DFT results

- HfO2 (Pca21), Al on Hf's site next to Si on Hf's site, charge 0, spin 1/2, about C1 symmetry, nucleus: Hf with 7 O at 2.04 to 2.25 Å, 2.25 Å from the atom with the most spin: PBEsol on HSE06 geometries (remark: a lower, rearranged state exists; the electron may be partly the host's own) spin density integrated over the atom's Voronoi cell -0.006 electrons
- 4H-SiC, Sc-for-Si substitution complexed with a F-for-C substitution, 4H polytype, charge -1, spin 1/2, on the hexagonal site of Si and the quasi-cubic site of C, about Cs symmetry, nucleus: Si with 4 C at 1.88 to 1.90 Å, 5.18 Å from the atom with the most spin, mean of 2 alike: r2SCAN on HSE06 geometries spin density integrated over the atom's Voronoi cell 0.021 electrons